First-principles data

Within r²SCAN, monoclinic Cs3CuZrS4 (space group P21) is found to have a D_calc of 3.70 g/cm3, a formation energy ΔEcp relative to the most competing phases of 46 meV per atom and an atomization energy per atom of 4.04 eV/atom.